Computed values

formula	space group	system	method	remark	result
orthorhombic bismuth nickel oxide	-	+3% biaxial strain parallel to (001), zero out-of-plane strain	DFT-LDA	doubtful	energy relative to the unstrained structure 23.08 meV per atom
ordered AlP$_{0.5}$As$_{0.25}$Sb$_{0.25}$	Pmm2	uniaxially strained by -1.5% along [001]	GFN1-xTB (tight binding)	-	energy relative to the unstrained structure 0.823 meV per atom; σ$_{uniaxial}$ (tensile > 0) -0.770 GPa
ordered Ge$_{0.875}$Si$_{0.125}$	Cmm2	(001)-plane biaxial strain: +2%	PET-OMat-S (machine-learned potential)	-	energy relative to the unstrained structure 7.706 meV per atom; mean in-plane stress (negative in compression) 2.539 GPa
ordered Sc$_{0.8}$In$_{0.2}$N	C2/m	uniaxially strained by -1.6% along [001]	PET-OMat-S+D3(BJ) (machine-learned potential)	-	energy relative to the unstrained structure 3.135 meV per atom; σ$_{uniaxial}$ (tensile > 0) -5.472 GPa